First-principles data

non-crystalline HfO2 bearing 6.7 OH nm⁻², then with Br in place of OH at 0.8 nm⁻², recoil ejection of Br from the surface, Br knocked outward at 0° to the surface normal, no atom higher, 1 Br-Hf bond to the substrate, 1.19 nm² supercell at 0 K / PBEsol on r²SCAN geometries (remark: not checked against measurements; a learned potential made the glass) / frozen-geometry removal energy E_rem of neutral Br: 5.33 eV